First-principles data

Q: What does PBE+D3(BJ) give for VGaS₂Se₂ (No. 6)?
A: The density of states within about 0.2 eV of the Fermi energy is 0.476 states/eV per atom, the spin polarization near the Fermi level is 17.39 % and the largest on-site spin moment is 0.332 μB.